InGaAs2, recoiling As atom, CuAu-ordered zinc blende structure, bonded to 2 Ga and 2 In, 144-atom cell at 0 K, kicked along [-1 0.25 0.08], 41° from pointing at a bonded neighbour, on a line that passes 1.6 Å from the Ga atom 1.9 Å ahead, one trajectory after a recoil of 17.2 eV by RPBE on r2SCAN geometries (remark: not checked against measurements) → excess energy of the relaxed damaged cell over the undamaged cell 4.81 eV
BN, recoiling B atom, hexagonal BN structure, bonded to 3 N, 192-atom cell at 0 K, at r2SCAN+rVV10's lattice, kicked along [0.37 -1 0.63 0.62], 58° from pointing at a bonded neighbour, on a line that passes 0.6 Å from the N atom 4.1 Å ahead by r2SCAN molecular dynamics (remark: not checked against measurements; run without spin, though a magnetic state lies lower) → excess energy of the relaxed damaged cell over the undamaged cell following a recoil of 39.1 eV 15.92 eV